DFT results

Task: estimate the RPBE//r²SCAN+rVV10 result for the reaction AlCl3(N2H4)* + 3 H* (on O) → Al vacancy holding 3 H + AlCl3(N2H4)(g) at a top Al atom (originally bonded to 3 O) on bare (0001) surface of α-Al2O3 (1.37 nm² slab cell) (remark: not checked against measurements; a state may be metastable).
Answer: desorption energy of the etch product 1.14 eV

Task: estimate the r²SCAN+rVV10 result for the reaction Zr(acnac)* + 3 F* → ZrF3(acnac)(g) (acnac = 4-iminopent-2-en-2-olate) at the added Zr atom (originally bonded to 6 F) on β-ZrF4(100) with one additional formula unit of ZrF4 (1.54 nm² slab cell) (remark: not checked against measurements).
Answer: desorption energy of the etch product 2.64 eV